Simulation summary

With r2SCAN+rVV10, we obtain for Ag2AuGe5P6 (I-42m, tetragonal) a computed VBM–CBM gap of 0.6 eV.